Calculations on Br12 V2 W1 (C2/m, no. 12) with r2SCAN+U+rVV10 yield an electron mass within layers of 1.1 m_e, an electron density of states mass of 3.0 m_e, an effective density of conduction states at 300 K of 1.3e+20 per cm³, a distance to the next conduction band of its spin of 0.04 eV, a distance to the conduction bottom of the other spin of 0.05 eV and a hole mass of 2.0 m_e.
With r2SCAN+rVV10, we obtain for monoclinic C<sub>5</sub>H<sub>3</sub>AgO<sub>3</sub> (P2<sub>1</sub>/c) an electron mass within layers of 2.5 m_e, an electron density of states mass of 4.8 m_e, an effective density of conduction states at 300 K of 2.6e+20 per cm³, a distance to the next conduction band of 0.00 eV, a hole mass of 2.7 m_e and a hole mass within layers of 1.8 m_e.